Q: What does r2SCAN give for silver thioarsenate in Pmn2₁, orthorhombic?
A: The B/G ratio is 3.84, the longitudinal wave speed cL is 3.60 km s⁻¹, the transverse elastic wave velocity vt is 1.58 km s⁻¹, the average sound velocity is 1.79 km s⁻¹, the θD is 188 K and the κph,min is 0.47 W/mK.

Q: What does r2SCAN give for Rh1 Sc8 Zn2 in C2/m, monoclinic (remark: metallic, and in good metals electrons carry most of the heat)?
A: The B/G ratio is 2.38, the longitudinal wave speed cL is 5.17 km s⁻¹, the transverse elastic wave velocity vt is 2.68 km s⁻¹, the average sound velocity is 3.00 km s⁻¹, the θD is 324 K and the κph,min is 0.77 W/mK.

Q: What does r2SCAN give for double perovskite LiSm₂OsO₆?
A: The B/G ratio is 2.07, the longitudinal wave speed cL is 5.10 km s⁻¹, the transverse elastic wave velocity vt is 2.77 km s⁻¹, the average sound velocity is 3.09 km s⁻¹, the θD is 404 K and the κph,min is 1.1 W/mK.

Task: estimate the r²SCAN+rVV10 result for La6AsTe5 in C2/m (remark: metallic, and in good metals electrons carry most of the heat).
Answer: B/G ratio 2.07, longitudinal wave speed cL 3.93 km s⁻¹, transverse elastic wave velocity vt 2.13 km s⁻¹, average sound velocity 2.38 km s⁻¹, θD 221 K and κph,min 0.44 W/mK

Q: What does r²SCAN+rVV10 give for SnTeSe4 in C2/m?
A: The B/G ratio is 1.84, the longitudinal wave speed cL is 3.06 km s⁻¹, the transverse elastic wave velocity vt is 1.72 km s⁻¹, the average sound velocity is 1.91 km s⁻¹, the θD is 189 K and the κph,min is 0.40 W/mK.

Task: estimate the r2SCAN result for Sc5Al2Sn in I4/mcm (remark: metallic, and in good metals electrons carry most of the heat).
Answer: B/G ratio 1.57, longitudinal wave speed cL 5.97 km s⁻¹, transverse elastic wave velocity vt 3.50 km s⁻¹, average sound velocity 3.88 km s⁻¹, θD 413 K and κph,min 0.92 W/mK

Task: estimate the r2SCAN result for ordered Hf₀.₂Zr₀.₈Ru in P4/mmm, tetragonal (remark: metallic, and in good metals electrons carry most of the heat).
Answer: B/G ratio 2.12, longitudinal wave speed cL 5.62 km s⁻¹, transverse elastic wave velocity vt 3.02 km s⁻¹, average sound velocity 3.37 km s⁻¹, θD 389 K and κph,min 0.97 W/mK

Task: estimate the r²SCAN+U result for Li1 Mn1 O5 P1 in P1̄, triclinic.
Answer: B/G ratio 1.92, longitudinal wave speed cL 7.48 km s⁻¹, transverse elastic wave velocity vt 4.15 km s⁻¹, average sound velocity 4.62 km s⁻¹, θD 640 K and κph,min 1.9 W/mK

Task: estimate the r2SCAN result for Ga5 Pt3 Si1 in C2/c, monoclinic (remark: metallic, and in good metals electrons carry most of the heat).
Answer: B/G ratio 6.18, longitudinal wave speed cL 4.05 km s⁻¹, transverse elastic wave velocity vt 1.48 km s⁻¹, average sound velocity 1.68 km s⁻¹, θD 194 K and κph,min 0.59 W/mK

Q: What does r²SCAN+U give for Mo1 O2 Te1 in P1̄, triclinic (remark: metallic, and in good metals electrons carry most of the heat)?
A: The B/G ratio is 3.73, the longitudinal wave speed cL is 4.87 km s⁻¹, the transverse elastic wave velocity vt is 2.16 km s⁻¹, the average sound velocity is 2.44 km s⁻¹, the θD is 293 K and the κph,min is 0.83 W/mK.

Experimentally, CaSiO3 (wollastonite, P-1) has a longitudinal speed of sound of 7.48 km/s, a transverse speed of sound of 4.26 km/s and a Debye temperature of 594 K (from elastic constants).
Q: What does r2SCAN give for two-layer pseudowollastonite (calcium metasilicate) in C2/c, monoclinic?
A: The B/G ratio is 1.74, the longitudinal wave speed cL is 7.34 km s⁻¹, the transverse elastic wave velocity vt is 4.19 km s⁻¹, the average sound velocity is 4.66 km s⁻¹, the θD is 587 K and the κph,min is 1.6 W/mK.

Task: estimate the r2SCAN result for Rh4CuZn3 in I4/mmm (remark: metallic, and in good metals electrons carry most of the heat).
Answer: B/G ratio 2.66, longitudinal wave speed cL 5.31 km s⁻¹, transverse elastic wave velocity vt 2.65 km s⁻¹, average sound velocity 2.98 km s⁻¹, θD 375 K and κph,min 1.1 W/mK

Task: estimate the r2SCAN result for Ag1 Ba1 in Cmcm, orthorhombic (remark: metallic, and in good metals electrons carry most of the heat).
Answer: B/G ratio 2.11, longitudinal wave speed cL 2.59 km s⁻¹, transverse elastic wave velocity vt 1.40 km s⁻¹, average sound velocity 1.56 km s⁻¹, θD 140 K and κph,min 0.27 W/mK

Q: What does r2SCAN give for Ga5 Ti4 V1 in P4/mmm, tetragonal (remark: metallic, and in good metals electrons carry most of the heat)?
A: The B/G ratio is 1.55, the longitudinal wave speed cL is 5.92 km s⁻¹, the transverse elastic wave velocity vt is 3.49 km s⁻¹, the average sound velocity is 3.87 km s⁻¹, the θD is 465 K and the κph,min is 1.2 W/mK.

Q: What does r2SCAN give for Cu1 Ga4 Ir3 Y2 in P4̄m2, tetragonal (remark: metallic, and in good metals electrons carry most of the heat)?
A: The B/G ratio is 5.25, the longitudinal wave speed cL is 4.13 km s⁻¹, the transverse elastic wave velocity vt is 1.61 km s⁻¹, the average sound velocity is 1.82 km s⁻¹, the θD is 209 K and the κph,min is 0.60 W/mK.

Task: estimate the r2SCAN result for Ti2MnFePt2Al2 in P-4m2 (remark: metallic, and in good metals electrons carry most of the heat).
Answer: B/G ratio 1.91, longitudinal wave speed cL 5.82 km s⁻¹, transverse elastic wave velocity vt 3.23 km s⁻¹, average sound velocity 3.60 km s⁻¹, θD 448 K and κph,min 1.2 W/mK

Task: estimate the r2SCAN result for Ni1 Sb2 Ti4 in I4/mcm, tetragonal (remark: metallic, and in good metals electrons carry most of the heat).
Answer: B/G ratio 1.62, longitudinal wave speed cL 5.28 km s⁻¹, transverse elastic wave velocity vt 3.07 km s⁻¹, average sound velocity 3.41 km s⁻¹, θD 384 K and κph,min 0.91 W/mK

Task: estimate the r2SCAN result for SrAu2In5 in Immm (remark: metallic, and in good metals electrons carry most of the heat).
Answer: B/G ratio 2.58, longitudinal wave speed cL 3.19 km s⁻¹, transverse elastic wave velocity vt 1.61 km s⁻¹, average sound velocity 1.81 km s⁻¹, θD 185 K and κph,min 0.42 W/mK

Q: What does r²SCAN+rVV10 give for As3 In4 Te1 in I4̄2m, tetragonal (remark: metallic, and in good metals electrons carry most of the heat)?
A: The B/G ratio is 5.01, the longitudinal wave speed cL is 3.29 km s⁻¹, the transverse elastic wave velocity vt is 1.31 km s⁻¹, the average sound velocity is 1.48 km s⁻¹, the θD is 140 K and the κph,min is 0.33 W/mK.

Task: estimate the r2SCAN result for Rh1 Ru2 Ta3 in P4/mmm, tetragonal (remark: metallic, and in good metals electrons carry most of the heat).
Answer: B/G ratio 3.04, longitudinal wave speed cL 5.02 km s⁻¹, transverse elastic wave velocity vt 2.40 km s⁻¹, average sound velocity 2.70 km s⁻¹, θD 320 K and κph,min 0.87 W/mK

Task: estimate the r2SCAN result for CaY2ScS4 in P2/m (remark: metallic, and in good metals electrons carry most of the heat).
Answer: B/G ratio 1.62, longitudinal wave speed cL 6.42 km s⁻¹, transverse elastic wave velocity vt 3.73 km s⁻¹, average sound velocity 4.14 km s⁻¹, θD 450 K and κph,min 1.0 W/mK

Task: estimate the r2SCAN result for Ni1 W1 in P2₁/m, monoclinic (remark: metallic, and in good metals electrons carry most of the heat).
Answer: B/G ratio 3.33, longitudinal wave speed cL 5.06 km s⁻¹, transverse elastic wave velocity vt 2.35 km s⁻¹, average sound velocity 2.64 km s⁻¹, θD 334 K and κph,min 0.98 W/mK

Task: estimate the r²SCAN+U result for Ag1 Mn1 O3 in Im3̄, cubic (remark: metallic, and in good metals electrons carry most of the heat).
Answer: B/G ratio 2.39, longitudinal wave speed cL 6.65 km s⁻¹, transverse elastic wave velocity vt 3.45 km s⁻¹, average sound velocity 3.86 km s⁻¹, θD 527 K and κph,min 1.6 W/mK

Task: estimate the r2SCAN result for PdTi2S4 in Fd-3m (remark: metallic, and in good metals electrons carry most of the heat).
Answer: B/G ratio 3.58, longitudinal wave speed cL 5.87 km s⁻¹, transverse elastic wave velocity vt 2.65 km s⁻¹, average sound velocity 2.99 km s⁻¹, θD 337 K and κph,min 0.89 W/mK